First-principles data

substitutional Mg at the Si site 2.1 Å below the Sc-terminated ScSi(010) surface (lattice constants c < a < b) was studied in RPBE on rescaled rev-vdW-DF2 geometries (remark: the same calculation in rev-vdW-DF2 missed its lab check on pure metals), where its substitution energy of Mg for Si relative to bulk Mg and bulk Si equals 2.11 eV and its E_segr from a like site at 5.4 Å depth to this site (negative if exothermic) equals -0.18 eV.
Mn in place of one Ru atom 2.3 Å below the stepped Ru(10-15) surface was studied in BEEF-vdW on rescaled rev-vdW-DF2 geometries (remark: the same calculation in rev-vdW-DF2 missed its lab check on pure metals; its moment differs between functionals, so its structure may too), where its substitutional formation energy referenced to a free Mn atom and solid Ru equals -3.56 eV and its E_segr from a like site at 3.9 Å depth to this site (negative if exothermic) equals -0.23 eV.